DFT results

| Crystal | Space group | Case | Functional | Remark | Result |
|---|---|---|---|---|---|
| tetragonal tin monoxide | - | diffusion of interstitial chlorine, -1 charge state | CCSD(T) embedded in RPA+ | this method missed its lab check | activation energy for migration in the (0 0 1) plane 0.09 eV |
| zinc telluride | F-43m | zinc divacancy (VZn–VZn) | hybrid DFT (HSE06) | v_Zn–v_Zn can rearrange into a lower defect | binding energy (> 0 is attractive) for EF at midgap -0.82 eV; binding energy (> 0 is attractive) for EF at the CBM -1.45 eV |
| Mg3Se2S | Cc | Fe on Mg's site, site 4a at 0.0 0.24 0.51, in the growth that favours it most | r2SCAN+rVV10 with HSE06 band edges | - | charge-state +1 formation energy (EF at the VB maximum) -1.06 eV; charge-state 0 formation energy (EF at the VB maximum) 0.44 eV; charge-state -1 formation energy (EF at the VB maximum) 4.06 eV |
| Bi3ScS6 | R-3 | (21-34) facet, terminated by Bi2S3 over S, from the bulk band edges | hybrid DFT (HSE06) | - | E_vac − E_CBM 3.6 eV |
| Sr2LaGaO5 | Fmmm | strontium-on-lanthanum antisite defect (SrLa) | r2SCAN with HSE06 band edges | - | ZPL (e⁻ capture at q = 0) 4.15 eV; reorganization energy for electron capture by the q = 0 defect 1.22 eV; average vibrational quantum for electron capture by a centre of charge 0 39 meV; Huang–Rhys factor S (lower bound, electron capture, q = 0) 31.2; classical ΔEb for nonradiative electron capture at charge 0 1.76 eV; vertical emission energy for radiative electron capture by the 0 state 2.93 eV |
| ZnAlAsS | R3m | hydrogen at an interstitial site (H_i), under the most favorable growth conditions for the defect | r2SCAN with HSE06 band edges | - | charge-state +1 formation energy (EF at the VB maximum) 1.16 eV; charge-state -1 formation energy (EF at the VB maximum) 3.31 eV |
| Cu2ScInO4 | P-3m1 | nitrogen substituting for oxygen (NO), Wyckoff 2d, x = 1/3, y = 2/3, z = 0.41 | r2SCAN with HSE06 band edges | further charges may be stable | ZPL (e⁻ capture at q = 0) 1.49 eV; reorganization energy for electron capture by the q = 0 defect 0.37 eV; average vibrational quantum for electron capture by a centre of charge 0 66 meV; Huang–Rhys factor S (lower bound, electron capture, q = 0) 5.5; classical ΔEb for nonradiative electron capture at charge 0 0.85 eV; vertical emission energy for radiative electron capture by the 0 state 1.12 eV |
| SrCrO4 | I41/a | Sr vacancy | r2SCAN with HSE06 band edges | - | no. of unpaired electrons for defect charge +2 2; no. of unpaired electrons for defect charge 0 0.00; no. of unpaired electrons for defect charge -2 0.00 |